* Cu2Mg2PH4Cl7 (space group Pc): r2SCAN average volume per atom 19.9 Å3/atom
* NaCuNb2S4 (space group P3m1, #156): r2SCAN density 4.84 g/cm³, E_hull (compound itself excluded from the hull) 78 meV atom⁻¹, cohesion energy 4.86 eV per atom
* BaPt2Sn (space group Pmmn, #59), (001) surface: r2SCAN surface formation energy 0.51 J/m²
* CoAlGeO5 (space group P-1, #2): r2SCAN bulk modulus 242 GPa
* Ba4Pt6O19 (space group I23, #197): r2SCAN first-stage gravimetric O2 release capacity 1.7 %
* CdB14As4P12 (space group P-42m, #111): PBEsol bulk modulus 122 GPa
* ordered Ba1.5Sr1.5BeO4 (space group R32, #155): an optimally tuned hybrid (PBE-based, with a spin-orbit correction) theoretical Eg^dir − Eg (optimally tuned hybrid) 0.00 eV
* Y3In2Al3O12 (space group Ia-3d, #230): HSE06 theoretical Eg 5.45 eV